DFT results

Task: estimate the PET-OMat-S (machine-learned potential) result for NbAu3Zn2 in #123.
Answer: Hill-averaged shear modulus G_H 34.87 GPa, Young's modulus (Voigt–Reuss–Hill average) 95.81 GPa, second-order elastic constant C11 167.7 GPa, second-order elastic constant C12 99.92 GPa, second-order elastic constant C13 117.3 GPa and second-order elastic constant C33 136.9 GPa

Task: estimate the GGA-PBEsol result for HZO in #6.
Answer: Hill-averaged shear modulus G_H 93.15 GPa, Young's modulus (Voigt–Reuss–Hill average) 247.4 GPa, Poisson's ratio (Hill) 0.328, longitudinal wave velocity of the polycrystalline aggregate 6.625 km s⁻¹ and polycrystalline transverse sound velocity 3.352 km s⁻¹

Q: What does PET-OMAD-S (machine-learned potential) give for Zr2N2Te in #194?
A: The Hill-averaged shear modulus G_H is 67.48 GPa, the Young's modulus (Voigt–Reuss–Hill average) is 173.8 GPa, the second-order elastic constant C11 is 232.5 GPa, the second-order elastic constant C12 is 117.6 GPa, the second-order elastic constant C13 is 79.90 GPa and the second-order elastic constant C33 is 215.4 GPa.

Task: estimate the SevenNet-0 (machine-learned potential) result for Ni4CuSn in #12.
Answer: Hill-averaged shear modulus G_H 46.76 GPa, Young's modulus (Voigt–Reuss–Hill average) 128.7 GPa, Poisson's ratio (Hill) 0.376, longitudinal wave velocity of the polycrystalline aggregate 5.029 km s⁻¹, polycrystalline transverse sound velocity 2.240 km s⁻¹ and Θ_D (elastic) 325.2 K

Q: What does MACE-MPA-0+D3(BJ) (machine-learned potential) give for Li2MgCdSb2 in #115?
A: The Hill-averaged shear modulus G_H is 19.22 GPa, the Young's modulus (Voigt–Reuss–Hill average) is 50.68 GPa, the second-order elastic constant C11 is 77.48 GPa, the second-order elastic constant C12 is 24.27 GPa, the second-order elastic constant C13 is 38.43 GPa and the second-order elastic constant C33 is 62.42 GPa.

Q: What does PET-MAD-S 1.6 (machine-learned potential) give for Hg3Mg5S7Se in P3m1?
A: The Hill-averaged shear modulus G_H is 17.09 GPa, the Young's modulus (Voigt–Reuss–Hill average) is 46.46 GPa, the second-order elastic constant C11 is 78.64 GPa, the second-order elastic constant C12 is 47.47 GPa, the second-order elastic constant C13 is 39.02 GPa and the second-order elastic constant C33 is 86.70 GPa.

Q: What does PET-OMat-S+D3(BJ) (machine-learned potential) give for AgNaIn2Te4 in #121?
A: The Hill-averaged shear modulus G_H is 7.53 GPa, the Young's modulus (Voigt–Reuss–Hill average) is 20.96 GPa, the second-order elastic constant C11 is 37.87 GPa, the second-order elastic constant C12 is 29.95 GPa, the second-order elastic constant C13 is 28.10 GPa and the second-order elastic constant C33 is 44.23 GPa.

Q: What does PET-OMAD-S (machine-learned potential) give for V3PtB4 in #47?
A: The Hill-averaged shear modulus G_H is 154.8 GPa, the Young's modulus (Voigt–Reuss–Hill average) is 386.8 GPa, the Poisson's ratio (Hill) is 0.249, the longitudinal wave velocity of the polycrystalline aggregate is 7.261 km s⁻¹, the polycrystalline transverse sound velocity is 4.195 km s⁻¹ and the Θ_D (elastic) is 660.9 K.

Task: estimate the rev-vdW-DF2 result for Ac2SiI2 in P-3m1.
Answer: Hill-averaged shear modulus G_H 11.64 GPa, Young's modulus (Voigt–Reuss–Hill average) 29.67 GPa, second-order elastic constant C11 52.15 GPa, second-order elastic constant C12 16.73 GPa and second-order elastic constant C13 11.48 GPa

Q: What does r²SCAN give for Pb3CaO4 in #65?
A: The Hill-averaged shear modulus G_H is 47.12 GPa, the Young's modulus (Voigt–Reuss–Hill average) is 122.5 GPa, the Poisson's ratio (Hill) is 0.300, the longitudinal wave velocity of the polycrystalline aggregate is 4.290 km s⁻¹, the polycrystalline transverse sound velocity is 2.294 km s⁻¹ and the Θ_D (elastic) is 297.7 K.

Q: What does SevenNet-l3i5 (machine-learned potential) give for CuZnAlSe3 in #8?
A: The Hill-averaged shear modulus G_H is 23.90 GPa, the Young's modulus (Voigt–Reuss–Hill average) is 63.47 GPa, the Poisson's ratio (Hill) is 0.328, the longitudinal wave velocity of the polycrystalline aggregate is 4.414 km s⁻¹, the polycrystalline transverse sound velocity is 2.235 km s⁻¹ and the Θ_D (elastic) is 263.4 K.

Task: estimate the SevenNet-0 (machine-learned potential) result for Ba2Lu2S5 in #46.
Answer: Hill-averaged shear modulus G_H 17.62 GPa, Young's modulus (Voigt–Reuss–Hill average) 46.50 GPa, Poisson's ratio (Hill) 0.320, longitudinal wave velocity of the polycrystalline aggregate 3.707 km s⁻¹, polycrystalline transverse sound velocity 1.908 km s⁻¹ and Θ_D (elastic) 204.9 K